r²SCAN+rVV10 gives Ag2AlSe4Sr [I222] a mean atomic volume of 24.2 Å³/atom.
r²SCAN+rVV10 predicts that Te3Ti2 [P-1] has a mean atomic volume of 25.4 Å³/atom.
r²SCAN+rVV10 predicts that C10H10ClNO3 [P21] has a mean atomic volume of 9.3 Å³/atom.
DFT-r2SCAN predicts that GeIn2Sr3 [Cmcm] has a mean atomic volume of 33.7 Å³/atom.